Calculated properties

1. low-density amorphous InGaZnO₄ (5.24 g/cm³), O atom (bonded to 1 In, 1 Ga and 1 Zn; 3.82 Å from the defect) at interstitial H (charge -1; as a hydroxyl; nearest metals Ga at 2.3 Å, Zn at 2.6 Å, Ga at 2.7 Å, Ga at 3.0 Å and In at 3.6 Å): HSE06 on r2SCAN geometries (remark: such values missed their lab check; a learned potential made the glass; metals trap two of the electrons, and in HSE06 such forms are almost never as stable as charge +1; the sign means little, as η is near 1) quadrupole coupling C_Q of ¹⁷O 4.64 MHz